Calculated properties

| Compound | System | Method | Remark | Result |
|---|---|---|---|---|
| a vacancy of O at the 180° domain wall on (010) in polar orthorhombic (Pca21) HfO2 | with the tetragonal pattern kept and the polar layers in register, at -2% biaxial strain across the polar axis, charge 0, defect at (0.25, 0.75, 0.25) of the non-polar parent's cell, 3-fold O site, one defect per 52 Å² of wall, wall moving with oxygen staying in its cation tetrahedron | r2SCAN on r2SCAN+rVV10 geometries | not checked against measurements | E$_{a}$ for the wall step through the defect, easier direction 0.081 eV; E$_{a}$ for the wall step through the defect, harder direction 0.081 eV; overall activation energy for the domain wall to cross the defect, easier direction 0.256 eV; overall migration barrier of the domain wall past the defect in the harder direction 0.257 eV; clean-wall barrier for an equal wall area 0.190 eV |
| La substituting for Zr at the 180° domain wall on (010) in ferroelectric orthorhombic (Pca2_1) ZrO$_{2}$ | tetragonal mode preserved across the wall, polar layers in registry, charge state -1, defect at (0, 0, 0) in the nonpolar parent cell, one defect per 54 Å² of wall, wall motion with O remaining inside its cation tetrahedron | LDA on r2SCAN+rVV10 geometries | not checked against measurements; the wall slides freely from some places; uncorrected for its images' field, which can attract the wall; may be far too low, as this method favours a form midway through the step | E$_{a}$ for the wall step through the defect, easier direction 0.230 eV; E$_{a}$ for the wall step through the defect, harder direction 0.283 eV |
| hafnium substituting for zinc at the 180-degree domain wall on (21$\bar{3}$0) in wurtzite ZnO | IDB*-type boundary kinked every 2½ cells, advancing by displacement of its kinks, defect in the +2 charge state, 89 Å² of wall per defect | r2SCAN on r2SCAN+rVV10 geometries | not checked against measurements; uncorrected for its images' field, which can attract the wall | E$_{a}$ for the wall step through the defect, easier direction 0.099 eV; E$_{a}$ for the wall step through the defect, harder direction 0.101 eV; overall activation energy for the domain wall to cross the defect, easier direction 0.776 eV; overall migration barrier of the domain wall past the defect in the harder direction 0.776 eV |
| La substituting for Hf at the 180° domain wall on (010) in ferroelectric orthorhombic (Pca2_1) HfO$_{2}$ | with the tetragonal pattern reversed and the polar layers in register, which is locally Pbca, at +1% biaxial strain across the polar axis, charge -1, defect at (0, 0, 0) of the non-polar parent's cell, one defect per 53 Å² of wall, wall moving with oxygen crossing the cation plane | r2SCAN+rVV10 | not checked against measurements; uncorrected for its images' field, which can attract the wall | E$_{a}$ for the wall step through the defect, easier direction 0.834 eV; E$_{a}$ for the wall step through the defect, harder direction 0.916 eV; overall activation energy for the domain wall to cross the defect, easier direction 0.965 eV; overall migration barrier of the domain wall past the defect in the harder direction 1.055 eV |
| Ce substituting for Hf at the 180° domain wall on (100) in ferroelectric orthorhombic (Pca2_1) HfO$_{2}$ | tetragonal order reversed, polar layers in registry, q = 0 e, defect site (0, 0, 0) referred to the non-polar parent cell, 1 defect / 51 Å² of wall, O-through-cation-plane wall motion | r2SCAN+rVV10 | not checked against measurements | E$_{a}$ for the wall step through the defect, easier direction 0.007 eV; E$_{a}$ for the wall step through the defect, harder direction 0.259 eV; overall activation energy for the domain wall to cross the defect, easier direction 0.388 eV; overall migration barrier of the domain wall past the defect in the harder direction 0.430 eV; clean-wall barrier for an equal wall area 0.097 eV |